r²SCAN+rVV10 run on In3GaTe4 [Pm], sheet, 1 layer (remark: doubtful) finished: valence band maximum below the vacuum level = 5.68 eV
HSE06@PBE run on orthorhombic Na4ZnCdS4 [#23], (001) surface, thickness t = 10.9 Å finished: valence band maximum below the vacuum level = 5.57 eV